Calculated properties

compound  space group  functional  result
PtPdMg₄  C2/m  DFT (r2SCAN)  DOS at the Fermi level (SOC included) 0.33 per eV per atom
AlZn₅La₂  Cmcm  DFT (r2SCAN)  E_form -0.40 eV/atom
InRb₆As₃  P2₁/m  r²SCAN+rVV10  shortest In–As distance 2.57 Å; closest Rb–Rb contact distance 3.40 Å; shortest Rb–As distance 3.42 Å
SnCa₃  P6₃/m  DFT (r2SCAN)  shortest Ca–Sn distance 3.33 Å
Zn₈Ag₃Y  P3m1  DFT (r2SCAN)  CIELAB lightness L* 85; CIE a* 3; b* 3; CIELAB chroma 4
CoCs₃Cl₅  I4/mcm  r²SCAN+U+rVV10  shortest Co–Cl distance 2.27 Å; shortest Cs–Cl distance 3.40 Å
MgCa₂SbAs  Cmc2₁  r²SCAN+rVV10  shear modulus μ 28.2 GPa; E-modulus 69.9 GPa; Poisson's ratio ν 0.24; D_calc 3.62 g cm⁻³; bulk modulus −V(∂P/∂V) 43.5 GPa; universal anisotropy index (5G_V/GR + KV/KR − 6) 0.34
MgIr3  Cmmm  DFT (r2SCAN)  electric field gradient Vzz at Mg 1.46 ×10²¹ V/m²; EFG asymmetry parameter η at the Mg site 0.00; absolute value of the nuclear quadrupole coupling constant of magnesium 7.01 MHz; highest pure quadrupole resonance frequency of magnesium 2.10 MHz
ZrWO4  I41/amd  r²SCAN+U  depth of the other spin channel's band edge below the valence band maximum 1.16 eV; spin splitting between the conduction band edges 0.10 eV
CuPd₂Sc  P4/mmm  DFT (r2SCAN)  incompressibility 151 GPa
KNaAl₂O₉As₂  Pnma  DFT (r2SCAN)  band gap pressure coefficient 49.5 meV/GPa; theoretical volume deformation potential of the band gap aV -3.21 eV; theoretical dE_g^dir/d ln V -3.21 eV; bulk modulus −V(∂P/∂V) 64.9 GPa
BaZn3In2O7  P63mc  DFT (r2SCAN)  splitting of the top two valence bands 0.00 eV